First-principles data

PBEsol on r2SCAN geometries predicts that Pd on Mo's site in MoC (space group P-6m2) (rich limits set by the pure elements or spontaneous vacancies, ignoring other compounds) (remark: not checked against measurements) has a solution energy (Mo-rich, Pd from bulk Pd) of 3.13 eV and a solution energy (C-rich, Pd from bulk Pd) of 2.68 eV.